Calculated properties

We ran HSE06 on substitutional nitrogen (N_O) near the interface in an amorphous HfO2-on-In2O3 stack, both layers amorphous (at a depth of 5.5 Å in amorphous In2O3 from interface 1) (remark: one site in one model; shallow levels aren't counted; includes a wider rearrangement of the stack; a more oxidized form may be more stable) and found that its stable charge state across the a-In2O3 band gap is 5 e.

When an O atom (bonded to 4 Zn; 2.97 Å from the defect) at an O vacancy holding one H (charge +1; as H on metal; the missing O was bonded to 1 In and 2 Zn; nearest metals Zn at 1.8 Å, In at 2.0 Å, Zn at 2.6 Å, Zn at 3.4 Å and Zn at 3.4 Å) in non-crystalline In–Ga–Zn oxide with [In]:[Ga]:[Zn] = 2:1:3 is calculated with r2SCAN (remark: such values missed their lab check; a learned potential made the glass), the C_Q(¹⁷O) is 1.76 MHz and the quadrupolar asymmetry parameter ηQ is 0.30.

When a bilayer of BiTeBr (Te-Bi-Br from the bottom) on BiTeBr (Br-Bi-Te from the bottom) in AcB AcB stacking (stacking order: bottom → top, anions: uppercase) is calculated with r2SCAN+rVV10 (remark: not checked against measurements), the VBM at Γ relative to the vacuum level above is -6.309 eV, the layer-projected weight of the valence band maximum (VBM) on layer 1 from the bottom is 50 %, the layer-projected weight of the valence band maximum (VBM) on layer 2 from the bottom is 50 %, the energy of the conduction band bottom at the zone centre with the top-side vacuum level set to zero is -4.852 eV, the layer-resolved CBM weight (layer 1, numbered bottom to top) is 50 % and the layer-resolved CBM weight (layer 2, numbered bottom to top) is 50 %.

When the aqueous cleavage of the Si-O bond of Si(OH)2F-OSi(OH)3 (a cluster model of SiO2) by H3PO4 (1 further explicit water, etchant at 1 mol/L, associative path) is calculated with ωB97M-V/C-PCM//B3LYP-D4 (remark: this method missed its lab check), the complexation free energy at 25 °C (reactant complex minus separated reactants) is -4.3 kJ mol⁻¹, the ΔG(INT1, adduct) at 25 °C relative to separated reactants is 12.4 kJ mol⁻¹, the Gibbs free energy of the second transition state (H transfer) relative to the separated reactants at 25 °C is 49.2 kJ mol⁻¹, the ΔG(separated reactants → adduct Int2) at 25 °C is 49.7 kJ mol⁻¹, the free energy of the third transition state (Si-O bond breaking) with respect to the isolated reactants at 25 °C is 52.2 kJ mol⁻¹ and the ΔGPC relative to isolated reactants (T = 25 °C) is 19.9 kJ mol⁻¹.

When polar orthorhombic (Pca21) HfO2 with Sc on 12.5% of the cation sites and compensating vacancies on 3.12% of the O sites ((001) epitaxial film, 0% biaxial strain, alloy modeled by one Hf28Sc4O62 SQS) is calculated with HSE06 on r2SCAN+rVV10 geometries (remark: not checked against measurements), the theoretical Eg (counting any defect levels) is 5.44 eV.

We ran r2SCAN ΔSCF on r2SCAN+rVV10 geometries on a C atom (bonded to 2 H and 2 C; one of 2 alike) of intact adsorbed BuSH on bare (010) surface of NiSi (space group Pnma, b < a and b < c) (adsorbate coverage of 0.89 per nm²) (remark: not checked against measurements; the thin slab distorts; the surface is metastable, as it has a lower form; at best metastable, as a reacted form is lower; the hole is probably overscreened in this small cell) and found that its core-level C 1s binding-energy shift (relative to C bonded to 2 H and 2 C in gaseous BuSH, the lower in binding energy of 2 such, after adding the adsorbate-free surface's work function) is -0.89 eV, its initial-state part of the C 1s shift (relative to C bonded to 2 H and 2 C in gaseous BuSH, the lower in binding energy of 2 such, after adding the adsorbate-free surface's work function) is 0.76 eV and its final-state (screening) part of the C 1s shift (relative to C bonded to 2 H and 2 C in gaseous BuSH, the lower in binding energy of 2 such, after adding the adsorbate-free surface's work function) is -1.65 eV.

When gaseous PH(NEtMe)2 (name: bis(ethylmethylamino)phosphine) is calculated with binary-encounter-Bethe (BEB) theory on G0W0 levels//ωB97X-D3(BJ) (remark: not checked against measurements), the total electron-impact ionization cross section at 10 eV is 0.602 Å², the total electron-impact ionization cross section at 12 eV is 1.60 Å², the total electron-impact ionization cross section at 15 eV is 4.16 Å², the total electron-impact ionization cross section at 20 eV is 10.1 Å², the total electron-impact ionization cross section at 30 eV is 18.9 Å² and the total electron-impact ionization cross section at 50 eV is 25.8 Å².

We ran r2SCAN on r2SCAN+rVV10 geometries on one Xe atom in amorphous phase of TiSi2O6 (at one cell's bottleneck, in a ring of 3 Ti, 6 Si and 9 O atoms, centred 1.66 Å from the nearest atom of the undisturbed glass, closest contact Xe to Ti 2.81 Å) (remark: not checked against measurements; a learned potential made the glass) and found that its permeation activation energy EP (maximum along the most favorable pathway through the glass, measured from the free gas) is 2.63 eV and its activation energy for diffusion, from the most stable site to the top of the easiest path through the glass is 2.51 eV.

When an O atom (bonded to 2 In and 1 Zn; 3.49 Å from the defect) at an O vacancy (charge 0; the missing O was bonded to 2 In and 1 Ga; nearest metals Zn at 1.5 Å, Ga at 1.8 Å, In at 2.2 Å, In at 2.4 Å and In at 3.7 Å) in non-crystalline In–Ga–Zn oxide with [In]:[Ga]:[Zn] = 1:2:1 is calculated with r2SCAN (remark: such values missed their lab check; a learned potential made the glass), the C_Q(¹⁷O) is -3.90 MHz and the quadrupolar asymmetry parameter ηQ is 0.71.

We ran rev-vdW-DF2 on the reaction SiH2F* → SiH2* + F* on Si-terminated HfSi(210) (axes b < c < a) and found that its d(F–Si) at the transition state for the bond being cleaved is 2.25 Å, its magnitude of the imaginary frequency at the transition state in the rigid-slab approximation is 189 1/cm, its Bader charge on the adsorbate in the transition state (net) is -0.88 e and its ZPE correction to Ea,fwd is -0.05 eV.

When a Cl atom (bonded to Hf; one of 2 alike) of intact adsorbed HfCl4 on aminated monoclinic HfO2(001), with 3.8 bridging NH2 and 3.8 bridging OH per nm² (coverage 0.95 per nm²) is calculated with r2SCAN ΔSCF on r2SCAN+rVV10 geometries (remark: not checked against measurements; the surface is metastable, as it has a lower form), the Cl 2p3/2 binding energy shift relative to Cl bonded to Hf in gas-phase HfCl4 is -2.99 eV, the Cl 2p3/2 CLS in the initial-state approximation, relative to Cl bonded to Hf in isolated HfCl4 molecules is -1.94 eV and the final-state component ΔE_final of the Cl 2p3/2 shift from Cl bonded to Hf in HfCl4 gas is -1.05 eV.

We ran transition-state theory on r2SCAN+rVV10 on the reaction SiHCl2* → SiCl2* + H* (decomposition of an adsorbed fragment; the group's H moves to a surface Ge atom that is bonded to its site, and its Si atom bonds to a surface Ge atom that is bonded to its site) at neighbouring atoms of two dimers in one row (Ge-SiHCl2 and Ge-H) on otherwise bare Ge(001)-(2×1) (surface cell area 2.56 nm²) (remark: this method missed its lab check on barriers; the reference surface relaxed to a lower form) and found that its log₁₀ of the first-order rate constant for barrier crossing at 300 °C, in s⁻¹ is 6.2, its log₁₀ of the first-order rate constant for barrier crossing at 400 °C, in s⁻¹ is 7.2 and its log₁₀ of the first-order rate constant for barrier crossing at 500 °C, in s⁻¹ is 7.9.